a-HfO2 slab with 6.7 surface OH per nm², reaction O-H* + Ru(EtCp)2 → O-Ru(EtCp)* + EtCpH (Ru(EtCp)2 = bis(ethylcyclopentadienyl)ruthenium) at a full inhibitor layer of (dimethylamino)trimethylsilane (bound by SiMe3(NMe2) + H* → SiC3H9* + C2H7N; 2.5 per nm²), less one molecule per cell,, surface cell area 1.19 nm², p = 10 Pa | transition-state theory on ωB97M-V//r2SCAN+rVV10 (remark: not checked against measurements; from a constrained structure, not a true saddle; one patch of a glass that a learned potential made; with estimated vibrations) | log10 of the net rate per site in s⁻¹ at 150 °C, ignoring competing reactions -20.5 | log10 of the net rate per site in s⁻¹ at 250 °C, ignoring competing reactions -16.9 | log10 of the net rate per site in s⁻¹ at 350 °C, ignoring competing reactions -14.5
H/O/TiN(111) with a full O layer on the next-layer N sites and an H:O ratio of 1:3, H sitting on O, reaction OH* + BuPO3H2 → O2P(OH)Bu* + H2O (BuPO3H2 = butylphosphonic acid), surface cell area 0.93 nm², p = 10 Pa | transition-state theory on r2SCAN+rVV10 (remark: this method missed its lab check on sticking probabilities; from a constrained structure, not a true saddle; with estimated vibrations) | log10 of the net rate per site in s⁻¹ at 150 °C, ignoring competing reactions -18.0 | log10 of the net rate per site in s⁻¹ at 250 °C, ignoring competing reactions -12.7 | log10 of the net rate per site in s⁻¹ at 350 °C, ignoring competing reactions -11.1 | log10 of the net rate per site in s⁻¹ at 450 °C, ignoring competing reactions -10.2
clean copper (111) surface, reaction SiH2(NEt2)2 → C8H21N2Si* + H* (by C-H scission; SiH2(NEt2)2 = bis(diethylamino)silane), surface cell area 1.48 nm², p = 10 Pa | transition-state theory on optB88-vdW//r2SCAN+rVV10 (remark: r2SCAN+rVV10 missed its lab check on sticking probabilities; assumes that the H is carried off; with estimated vibrations) | log10 of the net rate per site in s⁻¹ at 150 °C, ignoring competing reactions 1.0 | log10 of the net rate per site in s⁻¹ at 250 °C, ignoring competing reactions 0.3 | log10 of the net rate per site in s⁻¹ at 350 °C, ignoring competing reactions -0.2 | log10 of the net rate per site in s⁻¹ at 450 °C, ignoring competing reactions -0.5
a-Al2O3 slab with 7.2 surface OH per nm², reaction O-[C3H9Si]* + Ru(EtCp)2 → O-Ru(EtCp)* + [C3H9Si]EtCp (Ru(EtCp)2 = bis(ethylcyclopentadienyl)ruthenium) at a full inhibitor layer of (dimethylamino)trimethylsilane (bound by SiMe3(NMe2) + H* → SiC3H9* + C2H7N; 2.7 per nm²), less one molecule per cell,, surface cell area 1.11 nm², p = 10 Pa | transition-state theory on optB88-vdW//r2SCAN+rVV10 (remark: not checked against measurements; one patch of a glass that a learned potential made; the slab has a lower form; with estimated vibrations) | log10 of the net rate per site in s⁻¹ at 150 °C, ignoring competing reactions -34.0 | log10 of the net rate per site in s⁻¹ at 250 °C, ignoring competing reactions -26.8 | log10 of the net rate per site in s⁻¹ at 350 °C, ignoring competing reactions -22.0
clean ruthenium (0001) surface, reaction Ru(tmm)(CO)3 → C7H5O3Ru* + H* (by C-H scission; Ru(tmm)(CO)3 = tricarbonyl(trimethylenemethane)ruthenium) at a full inhibitor layer of 1,3-dimethylimidazol-2-ylidene (bound by IMe → C5H7N2* + ½ H2; 3.8 per nm²), less one molecule per cell,, surface cell area 1.57 nm², p = 10 Pa | transition-state theory on rev-vdW-DF2//r2SCAN+rVV10 (remark: not checked against measurements; assumes that the H is carried off; from a constrained structure, not a true saddle; the top may be a constrained point on the way into the layer; with estimated vibrations) | log10 of the net rate per site in s⁻¹ at 150 °C, ignoring competing reactions -4.9 | log10 of the net rate per site in s⁻¹ at 250 °C, ignoring competing reactions -4.2 | log10 of the net rate per site in s⁻¹ at 350 °C, ignoring competing reactions -3.7
clean tungsten (110) surface, reaction [C5H7O2]* + Ru(EtCp)2 → EtCp* + [C5H7O2]Ru(EtCp)* (Ru(EtCp)2 = bis(ethylcyclopentadienyl)ruthenium) at a full inhibitor layer of acetylacetone (enol) (bound by Hacac → C5H7O2* + ½ H2; 2.7 per nm²), surface cell area 1.48 nm², p = 10 Pa | transition-state theory on r2SCAN+rVV10 (remark: not checked against measurements; from a constrained structure, not a true saddle; the final products' energy is unknown; with estimated vibrations) | log10 of the net rate per site in s⁻¹ at 150 °C, ignoring competing reactions -55.7 | log10 of the net rate per site in s⁻¹ at 250 °C, ignoring competing reactions -45.4 | log10 of the net rate per site in s⁻¹ at 350 °C, ignoring competing reactions -38.4
amorphous SiO2 with 4.1 F per nm², reaction BuSH → SBu* + H* (by S-H scission, opening one of the surface's Si-O bonds; BuSH = butanethiol), 1.45 nm² cell, gas at 10 Pa | transition-state theory on HSE06-D3(BJ)//r2SCAN+rVV10 (remark: r2SCAN+rVV10 missed its lab check on sticking probabilities; an unconfirmed saddle; one patch of a glass that a learned potential made; the product can fall back, so it assumes a further step that takes 1 s; the slab has a lower form; with estimated vibrations) | log10 of the net rate per site in s⁻¹ at 150 °C, ignoring competing reactions -12.8 | log10 of the net rate per site in s⁻¹ at 250 °C, ignoring competing reactions -11.2 | log10 of the net rate per site in s⁻¹ at 350 °C, ignoring competing reactions -11.5 | log10 of the net rate per site in s⁻¹ at 450 °C, ignoring competing reactions -11.7
bare C54-TiSi2(001), reaction Ru(dmbd)(CO)3 → Ru(dmbd)(CO)2* + CO* (Ru(dmbd)(CO)3 = tricarbonyl(2,3-dimethylbutadiene)ruthenium), 1.57 nm² cell, gas at 10 Pa | transition-state theory on optB88-vdW//r2SCAN+rVV10 (remark: r2SCAN+rVV10 missed its lab check on sticking probabilities; other bonds change too; the product can fall back, so it assumes a further step that takes 1 s; the slab has a lower form) | log10 of the net rate per site in s⁻¹ at 150 °C, ignoring competing reactions 0.4 | log10 of the net rate per site in s⁻¹ at 250 °C, ignoring competing reactions 0.1 | log10 of the net rate per site in s⁻¹ at 350 °C, ignoring competing reactions 0.0 | log10 of the net rate per site in s⁻¹ at 450 °C, ignoring competing reactions -0.2
clean molybdenum (110) surface, reaction MoO2(acac)2 → C10H13MoO6* + H* (by C-H scission; MoO2(acac)2 = bis(acetylacetonato)dioxomolybdenum) at a full inhibitor layer of acetylacetone (enol) (bound by Hacac → C5H7O2* + ½ H2; 3.3 per nm²), surface cell area 1.54 nm², p = 10 Pa | transition-state theory on rev-vdW-DF2//r2SCAN+rVV10 (remark: not checked against measurements; a product has no bond to the surface, and might desorb; an unconfirmed saddle; with estimated vibrations) | log10 of the net rate per site in s⁻¹ at 150 °C, ignoring competing reactions -20.8 | log10 of the net rate per site in s⁻¹ at 250 °C, ignoring competing reactions -17.8 | log10 of the net rate per site in s⁻¹ at 350 °C, ignoring competing reactions -15.8
amorphous Si3N4 with 4.3 NH2 and 4.3 NH per nm², reaction N-H* + Ru(cymene)(chd) → N-Ru(cymene)(chd·H)* (Ru(cymene)(chd) = (1,3-cyclohexadiene)(p-cymene)ruthenium), 1.16 nm² cell, gas at 10 Pa | transition-state theory on HSE06-D3(BJ)//r2SCAN+rVV10 (remark: r2SCAN+rVV10 missed its lab check on sticking probabilities; a lower path may exist; crowded by its periodic images; its edge-sharing tetrahedra may be unusually reactive; one patch of a glass that a learned potential made; the product can fall back, so it assumes a further step that takes 1 s; the slab has a lower form) | log10 of the net rate per site in s⁻¹ at 150 °C, ignoring competing reactions -12.7 | log10 of the net rate per site in s⁻¹ at 250 °C, ignoring competing reactions -13.1 | log10 of the net rate per site in s⁻¹ at 350 °C, ignoring competing reactions -13.4 | log10 of the net rate per site in s⁻¹ at 450 °C, ignoring competing reactions -13.6
hydroxylated m-ZrO2(-111) surface (4.5 bridging OH/nm²), reaction C6H11* + H2 → C6H12 + H* at a full inhibitor layer of 3-hexyne (bound by hexyne + H* → C6H11*; 3.0 per nm²), surface cell area 1.33 nm², p = 10 Pa | transition-state theory on ωB97M-V//r2SCAN+rVV10 (remark: r2SCAN+rVV10 missed its lab check on layers' densities and losses; the adsorbed and transition states count from slightly different forms of the surface; the reference surface relaxed to a lower form; with estimated vibrations) | log10 of the net rate per site in s⁻¹ at 150 °C, ignoring competing reactions -32.8 | log10 of the net rate per site in s⁻¹ at 250 °C, ignoring competing reactions -26.1 | log10 of the net rate per site in s⁻¹ at 350 °C, ignoring competing reactions -21.6 | log10 of the net rate per site in s⁻¹ at 450 °C, ignoring competing reactions -18.4
OH-terminated a-MoO3 (4.1 OH/nm²) as a model for molybdenum native oxide, reaction HfCp2Me2 → HfC12H16* (in which its Hf-C bond parts; HfCp2Me2 = bis(cyclopentadienyl)dimethylhafnium), surface cell area 1.46 nm², p = 10 Pa | transition-state theory on optB88-vdW//r2SCAN+rVV10 (remark: r2SCAN+rVV10 missed its lab check on sticking probabilities; a spin crossing wasn't calculated; an upper limit; no saddle was found; one patch of a glass that a learned potential made) | log10 of the net rate per site in s⁻¹ at 150 °C, ignoring competing reactions 4.1 | log10 of the net rate per site in s⁻¹ at 250 °C, ignoring competing reactions 4.1 | log10 of the net rate per site in s⁻¹ at 350 °C, ignoring competing reactions 4.1 | log10 of the net rate per site in s⁻¹ at 450 °C, ignoring competing reactions 4.0